## V3SiC in #63
r2SCAN meta-GGA results
remark: metallic, and in good metals electrons carry most of the heat
bulk over shear modulus: 1.84
longitudinal sound speed: 8.42 km/s
transverse sound speed: 4.73 km/s
mean sound speed: 5.26 km/s
Debye temperature: 695 K
minimum lattice thermal conductivity: 2.0 W/(m K)

## Sn2Zn2Mg2La in #166
r2SCAN meta-GGA results
remark: metallic, and in good metals electrons carry most of the heat
bulk over shear modulus: 1.89
longitudinal sound speed: 4.07 km/s
transverse sound speed: 2.27 km/s
mean sound speed: 2.53 km/s
Debye temperature: 265 K
minimum lattice thermal conductivity: 0.59 W/(m K)

## Al3InAu2Ca2 in #8
r2SCAN meta-GGA results
remark: metallic, and in good metals electrons carry most of the heat
bulk over shear modulus: 1.63
longitudinal sound speed: 4.43 km/s
transverse sound speed: 2.58 km/s
mean sound speed: 2.86 km/s
Debye temperature: 309 K
minimum lattice thermal conductivity: 0.70 W/(m K)

## TbZnSn2 in P4/nmm
r2SCAN meta-GGA results
remark: metallic, and in good metals electrons carry most of the heat
bulk over shear modulus: 1.86
longitudinal sound speed: 3.76 km/s
transverse sound speed: 2.10 km/s
mean sound speed: 2.34 km/s
Debye temperature: 244 K
minimum lattice thermal conductivity: 0.54 W/(m K)